When an O atom (bonded to 1 In, 1 Ga and 1 Zn; 2.97 Å from the defect) at an O vacancy (charge 0; the missing O was bonded to 1 In, 1 Ga and 2 Zn; nearest metals Ga at 1.7 Å, Zn at 1.8 Å, Zn at 2.3 Å, In at 2.4 Å and Zn at 3.2 Å) in amorphous InGaZnO4 is calculated with r2SCAN (remark: not checked against measurements; a learned potential made the glass; with the core hole its sign may differ), the ΔEB(O 1s, initial state) with respect to the pristine-film O average is 0.01 eV and the defect-induced initial-state shift in the O 1s binding energy of the same atom is 0.03 eV.